Simulation summary

Formula; Space group; System; Functional; Remark; Density of electronic states g(E) within roughly 0.4 eV on either side of the Fermi level [states/eV per atom]
ZrTa2; P63/mmc; -; r²SCAN; -; 1.443
Ca6Au5Cu; Cmmm; neutral Cu interstitial, periodic cell with 36 atoms; HSE06; -; 0.546
HfAuAl; P-6m2; -; PBEsol; doubtful; 0.491
Ba4Au5Ge3; Cm; neutral Ba vacancy (next to 6 Au, 1 Ba and 6 Ge), 36-atom cell; r²SCAN; -; 0.388